Crystal, Space group, Theory, Remark, Result
film of ThO2 (111) [Fm-3m] on RbHoS2 (0001) [R-3m], -, r2SCAN+rVV10 with HSE06 band edges, 4f levels left out, VBO (film − the substrate) -4.51 eV; CBO (film − the substrate) -1.63 eV
film of BaPd (010) [Cmcm] on CuAl2 (110) [I4/mcm], -, r2SCAN+rVV10, -, W_sep 1.52 J/m²; shortest nearest-neighbour distance across the interface 2.58 Å; Φ(film) − Φ(substrate) -2.38 eV
tetragonal Th4Cr2Ni2Si6CSe2, "I4/mmm, tetragonal", r²SCAN, -, V/N 18.1 A^3/atom
"(V,La)O_x-inserted amorphous SiO2/HfO2 (inserted cations: 75% V, 25% La)", -, r²SCAN, a learned potential made the glass, ΔV_th -0.343 V; thickness gain 3.46 Å; ΔE per cation vs. crystalline oxide -0.419 eV
film of KMgF3 (100) [Pm-3m] on SrN2O6 (100) [Pa-3], -, r2SCAN+rVV10, -, W_sep 0.409 J/m²; shortest nearest-neighbour distance across the interface 2.08 Å; interfacial dipole energy -1.30 eV
Mo on AlGaAs2(001), -, r²SCAN, -, interface energy 1.48 J/m²
film of CaO (100) [Fm-3m] on Sr3SiO (001) [Pnma], -, r2SCAN+rVV10 with HSE06 band edges, -, VBO (film − the substrate) -3.93 eV; CBO (film − the substrate) 0.702 eV
film of Ni (001) on tungsten carbide-type TaN (10−10), -, r2SCAN+rVV10, -, W_sep 3.05 J/m²; interfacial work of adhesion (bounded above by 2γ of the metal) 3.05 J/m²; contact angle (CA) 87.4 degrees; vertical distance across the interface 1.82 Å
Ge0.9375Sn0.0625/Si0.4375Ge0.5625 on Si0.4375Ge0.5625(001), -, HSE06 + spin-orbit coupling, -, CBO (second layer − the first layer) -0.120 eV; VBO (first layer − the second layer) 0.588 eV; calculated band gap E_g of the first layer 0.490 eV; calculated band gap E_g of the second layer 0.958 eV
"film of MgGeN2 (100) [Pna2_1] on ZnO (10-10) [P6_3mc], lattice match 2", -, r2SCAN+rVV10, -, W_sep 3.26 J/m²; shortest nearest-neighbour distance across the interface 1.87 Å; interfacial dipole energy -0.317 eV
"GaSb0.75As0.25/AlAs heterojunction, pseudomorphic on In0.3Ga0.7As(001)", -, HSE06 + spin-orbit coupling, -, CBO (second layer − the first layer) -0.185 eV; VBO (first layer − the second layer) 1.32 eV; calculated band gap E_g of the first layer 0.671 eV; calculated band gap E_g of the second layer 1.81 eV
Fm-3m SrF2(110) on P4/nmm BiOBr(001), -, r2SCAN+rVV10, -, W_sep 0.260 J/m²; shortest nearest-neighbour distance across the interface 3.22 Å; interfacial dipole energy 0.0158 eV
film of TlBiTe2 (10-14) [R-3m] on InGaP2 (112) [P-4m2] [zincblende (110)], -, r2SCAN+rVV10, -, W_sep 0.476 J/m²; shortest nearest-neighbour distance across the interface 2.51 Å; interfacial dipole energy -0.588 eV
interface between Sr and SiGe (001), -, r²SCAN, -, interface energy -1.04 J/m²
"film of AlSb (110) [F-43m] on CsF (110) [Fm-3m], lattice match 4", -, r2SCAN+rVV10 with HSE06 band edges, -, VBO (film − the substrate) 3.99 eV; CBO (film − the substrate) -1.80 eV
"F-43m AlP(110) on Pnma Sr2Sn(100), fit 2", -, r2SCAN+rVV10, -, W_sep 1.08 J/m²; shortest nearest-neighbour distance across the interface 2.67 Å; interfacial dipole energy 2.32 eV